First-principles data

1. thermal ALD of WSi2 on Si-terminated tetragonal WSi2(112) using WCl6, SiCl4 and H2 in sequence, doses: 10 Pa for 2 s then 100 Pa for 10 s then 100 Pa for 10 s, with 5 s purges: a mean-field microkinetic model on r²SCAN+rVV10//rev-vdW-DF2 (worse than guessing on published processes) (remark: this model missed its lab check; some by-products' volatility is assumed; saturation is unsure, as dense layers rebuild the surface; no growth of WSi2, with solid WCl3 favoured; that may be false, as this functional puts deposition too far uphill) net GPC (Si, 200 °C) 0.00 atoms/nm², net GPC (W, 200 °C) 0.00 atoms/nm²